First-principles data

crystal & case & method & remark & result \\
\hline
InGaZnO₄ quenched into the amorphous state at 270 K ps⁻¹ & O atom (bonded to 3 In and 1 Ga; 3.09 Å from the defect) at interstitial H (charge -1; as a hydroxyl; nearest metals In at 2.5 Å, In at 2.5 Å, In at 2.8 Å, Zn at 2.8 Å and In at 3.0 Å) & HSE06 on r²SCAN geometries & such values missed their lab check; a learned potential made the glass; metals trap two of the electrons, and in HSE06 such forms are almost never as stable as charge +1 & NQCC C_Q for ¹⁷O -3.21 MHz \\
α-cristobalite SiO2(101) with 4.9 single silanols per nm² & Cl atom (in Cl3HMoO; bonded to Mo; one of 3 alike) of the adsorbed product of the step O-MoCl4* + H2O → O-MoCl3(OH)* + HCl (earlier: MoCl5 binds at O-H and loses Cl as HCl), coverage 0.61 per nm² & PBEsol ΔSCF on r²SCAN+rVV10 geometries & not checked against measurements; the product may have lower forms & Cl 2p3/2 core-level shift with respect to H-bound Cl in gaseous HCl -2.76 eV \\